Calculated properties

Within r2SCAN+rVV10, MoF6 adsorbed on bare CoSi2(111), ending in a Si-Co-Si trilayer (1.10 nm² cell) (remark: includes a rearrangement of the surface; the adsorbed molecule has a nearly broken bond) is found to have a Δμ per cell on adsorption (positive for positive end outward) of -0.38 e Å, an adsorption-induced work function change of 0.52 eV, a ΔE$_{ZPE}$ of adsorption of 0.01 eV and a harmonic-limit adsorption entropy at 250 °C, 1 bar of -157 J/(mol K).
Tricarbonyl(trimethylenemethane)ruthenium adsorbed on α-cristobalite SiO2(101) with 4.9 NH2 per nm² (1.63 nm² cell) was studied in r2SCAN+rVV10 (remark: the slab has a lower form; the surface is metastable, as it has a lower form), where its Δμ per cell on adsorption (positive for positive end outward) equals -0.21 e Å, its ΔE$_{ZPE}$ of adsorption equals 0.02 eV and its harmonic-limit adsorption entropy at 250 °C, 1 bar equals -172 J/(mol K).
(1-ethyl-1,4-cyclohexadiene)(ethylbenzene)ruthenium adsorbed on (0001) face of 4H-SiC with a single hydrogen atom on every outermost silicon (A = 0.98 nm² per cell) was studied in r2SCAN+rVV10 (remark: crowded by its periodic images; on the hexagonally stacked one of this polytype's two terraces), where its Δμ per cell on adsorption (positive for positive end outward) equals 0.05 e Å, its ΔE$_{ZPE}$ of adsorption equals 0.00 eV and its harmonic-limit adsorption entropy at 250 °C, 1 bar equals -190 J/(mol K).
H2 adsorbed on Si(100)-(2×1), with one H on each dimer atom, carrying the product of Ru(dmbd)(CO)3 → Ru(dmbd)(CO)2* + CO (A = 1.18 nm² per cell) was studied in r2SCAN+rVV10, where its Δμ per cell on adsorption (positive for positive end outward) equals 0.00 e Å, its ΔE$_{ZPE}$ of adsorption equals 0.05 eV and its harmonic-limit adsorption entropy at 250 °C, 1 bar equals -69 J/(mol K).
H2O adsorbed on a full inhibitor layer of ethanol (bound by EtOH + OH* → C2H5O* + H2O; 4.7 per nm²) on amorphous Ta2O5 with 4.7 OH per nm² (1.27 nm² cell) was studied in r2SCAN+rVV10 (remark: one patch of a glass that a learned potential made; the slab has a lower form), where its Δμ per cell on adsorption (positive for positive end outward) equals 0.00 e Å, its ΔE$_{ZPE}$ of adsorption equals 0.11 eV and its harmonic-limit adsorption entropy at 250 °C, 1 bar equals -151 J/(mol K).
Within r2SCAN+rVV10, H2 adsorbed on a full inhibitor layer of 2,2,6,6-tetramethyl-3,5-heptanedione (enol) (bound by Hthd → C11H19O2* + ½ H2; 1.3 per nm²) on clean Mo(110) (A = 1.54 nm² per cell) (remark: a bond of the adsorbed molecule is much longer than in the gas) is found to have a Δμ per cell on adsorption (positive for positive end outward) of 0.03 e Å, an adsorption-induced work function change of -0.04 eV, a ΔE$_{ZPE}$ of adsorption of 0.06 eV and a harmonic-limit adsorption entropy at 250 °C, 1 bar of -106 J/(mol K).
Within r2SCAN+rVV10, tetrakis(dimethylamido)hafnium adsorbed on bare Ta(110) (1.23 nm² cell) is found to have a Δμ per cell on adsorption (positive for positive end outward) of 1.21 e Å, an adsorption-induced work function change of -1.81 eV, a ΔE$_{ZPE}$ of adsorption of 0.03 eV and a harmonic-limit adsorption entropy at 250 °C, 1 bar of -280 J/(mol K).
Mo(CO)6 adsorbed on θ-TaN(0001), with a full layer of NH in the places of the next N (0.89 nm² cell) was studied in r2SCAN+rVV10, where its Δμ per cell on adsorption (positive for positive end outward) equals -0.10 e Å, its adsorption-induced work function change equals 0.21 eV, its ΔE$_{ZPE}$ of adsorption equals 0.01 eV and its harmonic-limit adsorption entropy at 250 °C, 1 bar equals -164 J/(mol K).